First-principles data

According to DFT-r2SCAN, MoWNbTa [#93] has a V/N of 16.7 A^3/atom.

According to DFT-r2SCAN, AgCuPt8 [#83] has a V/N of 15.1 A^3/atom.